DFT results

Crystal & System & Method & Remark & Result \\
\hline
fcc Ir(111)/O (3.5 atoms/nm²)/fcc Ir(111) interface & stacking from bottom to top, close-packed rows parallel, leads aligned & r²SCAN + Landauer transport & this method missed its lab check on sharp joins of pure metals; an idealized interface & areal resistance 0.274 fΩ m²; mean reflection coefficient for electrons 34.2 %; Landauer conductance per unit area 1.247 ×10¹⁵ S/m² \\
asymmetric Σ75 (3 -4 0)/(2 -11 10) coincidence site lattice boundary of 52.2° misorientation in CsCl-type RhAl with Rh substituted for Al & 6.01 antisites per square nanometer, most stable of the structures examined & LAK + Landauer transport & the same calculation in r2SCAN missed its lab check on pure metals' clean boundaries; a lower structure may exist & areal resistance 4.68 fΩ m²; mean electron reflectivity seen from the (3 -4 0) grain 65.6 %; mean electron reflectivity seen from the (2 -11 10) grain 65.3 %; Landauer conductance per unit area 0.1398 ×10¹⁵ S/m² \\
non-symmetric (-9 3 4)/(7 -1 -16) boundary between C11b MoSi2 crystallites misoriented by 59° & - & PBEsol + Landauer transport & the same calculation in r2SCAN missed its lab check on pure metals' clean boundaries; sensitive to the cell, as the crystal has few channels; a form of nearly equal energy has another resistance & areal resistance 17.8 fΩ m²; mean electron reflectivity seen from the (-9 3 4) grain 68.9 %; mean electron reflectivity seen from the (7 -1 -16) grain 74.1 %; Landauer conductance per unit area 0.04007 ×10¹⁵ S/m² \\
Σ89 (13 3 0)[001] symmetric tilt grain boundary in bcc Mo & - & r²SCAN + Landauer transport & this method missed its lab check & areal resistance 0.739 fΩ m²; mean reflection coefficient for electrons 47.7 %; Landauer conductance per unit area 0.6453 ×10¹⁵ S/m² \\
W(110)/Ta3SiN2/W(110) heterostructure with bcc W and a melt-and-quench Ta3SiN2 layer of about 10 Å & average of 3 small cells, bottom to top, close-packed directions parallel & r²SCAN + Landauer transport & this method missed its lab check on sharp joins of pure metals; a learned potential made the glass & areal resistance 4.40 fΩ m² \\
W/TiN/W sandwich with bcc (110) metal and a 11-plane, N-terminated B1 TiN(111) interlayer & listed bottom to top, 10:9:10 surface-cell match, strain ≤ 1.3%, close-packed rows parallel & LAK + Landauer transport & the same calculation in r2SCAN missed its lab check on sharp joins of pure metals; an idealized interface & areal resistance 2.30 fΩ m²; mean reflection coefficient for electrons 62.1 %; Landauer conductance per unit area 0.2693 ×10¹⁵ S/m² \\
Co substituting for Si at the asymmetric 61.9° grain boundary (1 -5 5)/(-7 -1 1) (Σ17) in fluorite CoSi2 & 7.93 antisites per square nanometer, most stable of the structures examined & PBEsol + Landauer transport & the same calculation in r2SCAN missed its lab check on pure metals' clean boundaries; a lower structure may exist; without spin, though a magnetic state lies lower; may not be converged & areal resistance 3.34 fΩ m²; mean electron reflectivity seen from the (1 -5 5) grain 72.9 %; mean electron reflectivity seen from the (-7 -1 1) grain 72.7 %; Landauer conductance per unit area 0.2183 ×10¹⁵ S/m² \\
the bcc W(110) / Mo-terminated A15 Mo3Si(001) junction & listed from the bottom up, matched at 20:6 surface cells, strained by up to 1.7%, each crystal's close-packed rows turned from the last one's by 10° & PBEsol + Landauer transport & the same calculation in r2SCAN missed its lab check on sharp joins of pure metals; an idealized interface; may not be converged; a lower structure may exist & areal resistance 1.69 fΩ m²; electron reflection coefficient R (mean), bottom W side incidence 61.6 %; average reflection probability of electrons arriving from the overlying Mo3Si 56.2 %; Landauer conductance per unit area 0.3476 ×10¹⁵ S/m² \\
(21-33) twin boundary in WC-type WC & - & PBEsol + SOC + Landauer transport & the same calculation in r2SCAN missed its lab check on pure metals' clean boundaries & areal resistance 5.84 fΩ m²; mean reflection coefficient for electrons 61.6 %; Landauer conductance per unit area 0.1054 ×10¹⁵ S/m² \\
the Σ51 (117)[1-10] symmetric tilt grain boundary in fcc Al & - & r²SCAN + Landauer transport & this method missed its lab check & areal resistance 0.313 fΩ m²; mean reflection coefficient for electrons 31.3 %; Landauer conductance per unit area 1.001 ×10¹⁵ S/m² \\
Σ29 (423)[11-2] symmetric tilt grain boundary in rock-salt TiN & - & r²SCAN + Landauer transport & this method missed its lab check on pure metals' clean boundaries; may not be converged & areal resistance 1.14 fΩ m²; mean reflection coefficient for electrons 59.7 %; Landauer conductance per unit area 0.5236 ×10¹⁵ S/m² \\
Σ37 (610)[001] symmetric tilt grain boundary in CsCl-type RuAl & - & PBEsol + Landauer transport & the same calculation in r2SCAN missed its lab check on pure metals' clean boundaries; its magnetic state is unsure & areal resistance 0.579 fΩ m²; mean reflection coefficient for electrons 42.7 %; Landauer conductance per unit area 0.7369 ×10¹⁵ S/m² \\